Simulation summary

Formula & Symmetry & System & Theory & Remark & CBM depth below vacuum [eV] \\
\hline
(010) SrCuInSe$_3$ surface & #11 & 4.0 Å thick film & r²SCAN+D3(BJ)-ATM & - & 3.4 \\
(010) ScPb$_2$BiO$_6$ surface & #14 & 8.8 Å thick film & N12 & - & 4.5 \\
(100) Ca$_2$SnS$_4$ surface & #55 & 17.6 Å thick film & DFT-PBEsol & - & 5.0 \\
CdGeBr$_4$ & #12 & freestanding sheet, 2 monolayers & N12 & - & 3.7 \\
BeHgS2 & I-42d & (110) surface, 3.8 Å film & TASK & - & 3.3 \\
(100) Ag$_2$GeS$_2$Se surface & #36 & 5.9 Å thick film & hybrid DFT (HSE06) & - & 3.8 \\
(10$\bar{1}$1) MgBe$_2$N$_2$ surface & #164 & 13.6 Å thick film & DFT (r2SCAN) & - & 0.9 \\
(100) Sc$_5$Ga$_2$N$_7$ surface & #12 & 9.8 Å thick film & r²SCAN+SOC & - & 3.7 \\
(010) MgCdSeTe surface & #9 & 17.6 Å thick film & optB86b-vdW & - & 4.2 \\
Mo2SeS3 & Pm & sheet, 3 layers & r²SCAN+D3(BJ) & doubtful & 5.0 \\
BeCd3Te4 & I-42m & (100) surface, 15.7 Å film & vdW-DF3-opt2 & - & 4.9 \\
AgHS & Ama2 & (110) surface, 6.5 Å film & DFT (r2SCAN) & - & 3.1 \\
(010) MgCdS$_2$ surface & #26 & 14.1 Å thick film & DFT (r2SCAN) & - & 3.9 \\
(010) Pb$_5$CdSe$_6$ surface & #12 & 12.8 Å thick film & hybrid DFT (HSE06) & - & 3.4 \\
MgZn3Te4 & - & (11-20) film, about 11 Å thick, with Se for the outermost Te & optPBE-vdW & - & 3.6 \\
(10$\bar{1}$0) 2H delafossite AgAlO$_2$ surface & - & 10.0 Å thick film & DFT-PBEsol & - & 4.1 \\
(10$\bar{1}$0) Ba$_2$MgF$_6$ surface & #164 & 5.0 Å thick film & DFT (r2SCAN) & - & 0.3 \\
(11$\bar{2}$0) TlMnSbI$_6$ surface & #149 & 15.0 Å thick film & HISS & - & 3.6 \\
Ga$_2$SeS & #160 & freestanding sheet, 4 monolayers & HSE06@PBE & doubtful & 3.3 \\
BaGaGeH & P3m1 & (11-20) surface, 6.5 Å film & HISS+SOC & - & 3.5 \\
(100) SrAc$_2$S$_2$H$_4$ surface & #139 & 6.2 Å thick film & DFT (r2SCAN) & - & 2.6 \\
MgHg4STe4 & I-4m2 & (100) surface, 9.1 Å film & N12-SX & - & 4.1 \\
(100) YAl$_3$O$_6$ surface & #15 & 9.6 Å thick film & DFT (r2SCAN) & - & 2.0 \\
(110) Ba$_2$CdAsBi surface & #36 & 4.6 Å thick film & HISS & - & 1.8 \\